Calculations on cubic O3 Y2 (Ia$\bar{3}$) (bixbyite-type structure, in tension along [110], other stresses relaxed) with r²SCAN (remark: on a coarse k-mesh that may miss the band edges) yield a band gap at the r2SCAN maximum stress of 3.99 eV. With r²SCAN, we obtain for cubic As1 In1 (F$\bar{4}$3m) (in biaxial tension in (110), equal strains in the plane, free along its normal) (remark: on a coarse k-mesh that may miss the band edges) a band gap at the r2SCAN maximum stress of 0.00 eV. Calculations on ZnO (P63mc) (wurtzite structure, under a constant hydrostatic tension of 2 GPa, in tension along [2-1-10], other stresses relaxed, stress and strain counted from the hydrostatic state) with HSE06 on r2SCAN geometries (remark: on a coarse k-mesh that may miss the band edges) yield a band gap at the r2SCAN maximum stress of 2.29 eV. With r²SCAN, we obtain for hexagonal In1 N1 (P6$_3$mc) (wurtzite structure, in shear on (0001) along [2-1-10], other stresses relaxed) (remark: on a k-mesh that may miss the band edges) a computed band-gap energy under 17.5% shear deformation of 0.00 eV, a computed band-gap energy under 21% shear deformation of 0.00 eV, a computed band-gap energy under 24.5% shear deformation of 0.00 eV, a computed band-gap energy under 28% shear deformation of 0.00 eV, a computed band-gap energy under 29.8% shear deformation of 0.00 eV and a computed band-gap energy under 31.5% shear deformation of 0.00 eV. With r²SCAN, we obtain for cleavage along the (111) plane of cubic Al2 Mg1 O4 (Fd$\bar{3}$m) (spinel structure, cut between atomic planes 0.58 Å apart, with Mg outermost on one side and Al on the other) (remark: on a k-mesh that may miss the band edges) a computed energy gap E$_g$ with the separation across the cleavage plane rigidly increased by 0.15 Å of 5.85 eV, a computed energy gap E$_g$ with the separation across the cleavage plane rigidly increased by 0.3 Å of 5.30 eV, a computed energy gap E$_g$ with the separation across the cleavage plane rigidly increased by 0.45 Å of 4.64 eV, a computed energy gap E$_g$ with the separation across the cleavage plane rigidly increased by 0.6 Å of 3.90 eV, a computed energy gap E$_g$ with the separation across the cleavage plane rigidly increased by 0.8 Å of 2.89 eV and a computed energy gap E$_g$ with the separation across the cleavage plane rigidly increased by 1.05 Å of 1.71 eV.